First-principles data

| Crystal | Symmetry | System | Theory | Remark | Result |
|---|---|---|---|---|---|
| GaInSeTe | - | 2D sheet | PET-OMAD-S (machine-learned potential) | - | mean in-plane Young's modulus of the sheet 44.33 N/m |
| Cl4PdPt | Pc | 2D sheet, 1-layer-thick film | HSE06@PBE | doubtful | ionization energy 7.40 eV |
| IrRu2 (0001) | P-3m1 | slab thickness = 19.7 Å | PBEsol | - | work function 5.31 eV |
| Cd2Hg3Se3Te3Zn | Cm | - | SevenNet-l3i5 (machine-learned potential) | - | shear modulus (Hill average) 11.87 GPa; Young's modulus (Hill average) 32.21 GPa; highest zone-centre vibration of the computed cell 177.3 cm⁻¹; energy of mixing from Cd5ZnSe3Te3 and Hg5ZnSe3Te3 in the Cm structure -0.471 meV/atom; Poisson's ratio (Hill average) 0.357; longitudinal speed of sound in a polycrystal 2.874 km/s |